DFT results

[DFT-r2SCAN] K3NaP2O6F2 (space group P-3m1): rigidity modulus = 17.5 GPa, Young's modulus of elasticity = 45.5 GPa, Poisson ratio = 0.30, mass density = 2.67 g/cm^3, inverse volume compressibility = 37.7 GPa, universal anisotropic index = 1.9
[DFT-r2SCAN] TiPdPtCu (space group I-4m2): ⟨V_Bader⟩(Ti) = 9.2 Å³, ⟨V_Bader⟩(Pd) = 16.3 Å³, ⟨V_Bader⟩(Pt) = 19.5 Å³, ⟨V_Bader⟩(Cu) = 11.7 Å³